low quartz (SiO$_{2}$), Si-site Fe, in its lowest form at each charge by hybrid DFT (HSE06) (remark: the supercell may bias an open shell's anisotropy; not checked against measurements) -> dΔE_f/dε for (001) in-plane biaxial strain (positive in tension), q = +1, ε$_{F}$ = 0 at the VBM 16 meV/%, strain derivative of the defect formation energy for uniaxial stress along [100] (tensile strain positive), charge state +1, E$_{F}$ at the VBM, minimum over defect orientations 3 meV/%, strain coefficient of the formation energy (tension positive) for uniaxial loading along [100] with free lateral relaxation, most positive over orientations, charge +1, Fermi level at E$_{V}$ 16 meV/%
HfZrO$_{4}$ [#7], Hf-site Rh, an ordered alloy, in its lowest form at each charge by hybrid DFT (HSE06) (remark: the supercell may bias an open shell's anisotropy; not checked against measurements) -> dΔE_f/dε for (001) in-plane biaxial strain (positive in tension), q = +1, ε$_{F}$ = 0 at the VBM -19 meV/%, dE^f/dε under [100] uniaxial tension, charge state +1, E$_{F}$ = E$_{V}$ -82 meV/%
monoclinic HfO2 [P21/c], C on O's site next to interstitial Cu, in its lowest form at each charge by hybrid DFT (HSE06) (remark: the supercell may bias an open shell's anisotropy; not checked against measurements) -> formation energy sensitivity to equibiaxial tensile strain in the (001) plane for the defect with charge 0, ∂E$_{form}$/∂ε -167 meV/%, dE_f/dε (uniaxial stress ∥ [100], tensile ε > 0, q = 0) -56 meV/%
alpha-Al$_{2}$O$_{3}$, Ru in an interstitial position, in its lowest form at each charge by hybrid DFT (HSE06) (remark: the supercell may bias an open shell's anisotropy; not checked against measurements) -> dΔE_f/dε for (001) in-plane biaxial strain (positive in tension), q = +3, ε$_{F}$ = 0 at the VBM -11 meV/%, dE^f/dε under [100] uniaxial tension, charge state +3, E$_{F}$ = E$_{V}$ -4 meV/%
bixbyite In2O3 [Ia-3], Cr on In's site, in its lowest form at each charge by DD-r2SCAN (remark: the supercell may bias an open shell's anisotropy; not checked against measurements) -> biaxial strain coefficient of the defect formation energy ((001) plane, tensile positive), lowest value over all orientations, charge state +1, Fermi energy at the valence-band edge 105 meV/%, upper bound over defect orientations of the formation energy change per unit tensile biaxial strain in the (001) plane, charge +1, Fermi level at VBM 121 meV/%, strain derivative of the defect formation energy for uniaxial stress along [110] (tensile strain positive), charge state +1, E$_{F}$ at the VBM, minimum over defect orientations 32 meV/%, strain coefficient of the formation energy (tension positive) for uniaxial loading along [110] with free lateral relaxation, most positive over orientations, charge +1, Fermi level at E$_{V}$ 41 meV/%
alpha-quartz GeO2 [P3121], F on O's site next to interstitial H, in its lowest form at each charge by hybrid DFT (HSE06) (remark: the pair may not be bound; not checked against measurements) -> dΔE_f/dε for (001) in-plane biaxial strain (positive in tension), q = +2, ε$_{F}$ = 0 at the VBM 35 meV/%, strain derivative of the defect formation energy for uniaxial stress along [100] (tensile strain positive), charge state +2, E$_{F}$ at the VBM, minimum over defect orientations -19 meV/%, strain coefficient of the formation energy (tension positive) for uniaxial loading along [100] with free lateral relaxation, most positive over orientations, charge +2, Fermi level at E$_{V}$ 45 meV/%
monoclinic Ga$_{2}$O$_{3}$, Ga-site Ti, in its lowest form at each charge by hybrid DFT (HSE06) (remark: the supercell may bias an open shell's anisotropy; not checked against measurements) -> formation energy sensitivity to equibiaxial tensile strain in the (001) plane for the defect with charge 0, ∂E$_{form}$/∂ε -64 meV/%, dE_f/dε (uniaxial stress ∥ [100], tensile ε > 0, q = 0) -5 meV/%
MgO, Mg-site vacancy complexed with Mg-site Li, in its lowest form at each charge by hybrid DFT (HSE06) (remark: the supercell may bias an open shell's anisotropy; not checked against measurements) -> biaxial strain coefficient of the defect formation energy ((001) plane, tensile positive), lowest value over all orientations, charge state -1, Fermi energy at the valence-band edge -38 meV/%, upper bound over defect orientations of the formation energy change per unit tensile biaxial strain in the (001) plane, charge -1, Fermi level at VBM -27 meV/%, strain derivative of the defect formation energy for uniaxial stress along [110] (tensile strain positive), charge state -1, E$_{F}$ at the VBM, minimum over defect orientations -22 meV/%, strain coefficient of the formation energy (tension positive) for uniaxial loading along [110] with free lateral relaxation, most positive over orientations, charge -1, Fermi level at E$_{V}$ -4 meV/%
beta-Si3N4 [P63/m], interstitial Ti, in its lowest form at each charge by DFT (r2SCAN) (remark: the supercell may bias an open shell's anisotropy; not checked against measurements) -> dΔE_f/dε for (001) in-plane biaxial strain (positive in tension), q = +2, ε$_{F}$ = 0 at the VBM -108 meV/%, dE^f/dε under [100] uniaxial tension, charge state +2, E$_{F}$ = E$_{V}$ -31 meV/%
A-La$_{2}$O$_{3}$, La-site Y, in its lowest form at each charge by hybrid DFT (HSE06) (remark: the supercell may bias an open shell's anisotropy; not checked against measurements) -> dΔE_f/dε for (001) in-plane biaxial strain (positive in tension), q = -1, ε$_{F}$ = 0 at the VBM -5 meV/%, strain derivative of the defect formation energy for uniaxial stress along [100] (tensile strain positive), charge state -1, E$_{F}$ at the VBM, minimum over defect orientations -12 meV/%, strain coefficient of the formation energy (tension positive) for uniaxial loading along [100] with free lateral relaxation, most positive over orientations, charge -1, Fermi level at E$_{V}$ 5 meV/%
sinoite (Si$_{2}$N$_{2}$O), N-site vacancy complexed with O-site F, in its lowest form at each charge by DFT (r2SCAN) (remark: the supercell may bias an open shell's anisotropy; not checked against measurements) -> dΔE_f/dε for (001) in-plane biaxial strain (positive in tension), q = -1, ε$_{F}$ = 0 at the VBM -17 meV/%, dE^f/dε under [100] uniaxial tension, charge state -1, E$_{F}$ = E$_{V}$ 39 meV/%
hafnon (HfSiO$_{4}$), Hf-site Ge, in its lowest form at each charge by DD-r2SCAN (remark: the supercell may bias an open shell's anisotropy; not checked against measurements) -> dΔE_f/dε for (001) in-plane biaxial strain (positive in tension), q = +1, ε$_{F}$ = 0 at the VBM 325 meV/%, strain derivative of the defect formation energy for uniaxial stress along [100] (tensile strain positive), charge state +1, E$_{F}$ at the VBM, minimum over defect orientations 120 meV/%, strain coefficient of the formation energy (tension positive) for uniaxial loading along [100] with free lateral relaxation, most positive over orientations, charge +1, Fermi level at E$_{V}$ 188 meV/%